Formula, Case, Functional, Remark, "Average reaction energy per adsorbate (uncoated surface and gas as reference, negative = favourable) [eV]"
α-SiO2(0001) (quartz) bearing 9.7 geminal Si-OH groups per nm², "ordered monolayer of the aminosilane C14H16F17NSi (O-H* + R-SiMe2(NMe2) → O-SiMe2R* + HNMe2, R = 1H,1H,2H,2H-perfluorodecyl), 2.44 molecules per nm², 2 per cell", BEEF-vdW on rev-vdW-DF2 geometries, not checked against measurements, -1.20
uncoated Cu2O(111) substrate, "ordered monolayer of the phosphonic acid C6H7O3P (R-PO(OH)2 → RPO3H* + H*, R = phenyl, H* on a surface anion), 4.84 molecules per nm², 3 per cell", r²SCAN+rVV10 on rev-vdW-DF2 geometries, "not checked against measurements; a non-stoichiometric surface may be more stable; not every molecule is bonded to the surface; protons moved, so the layer isn't quite the equation's product; includes a rearrangement of the surface", -2.43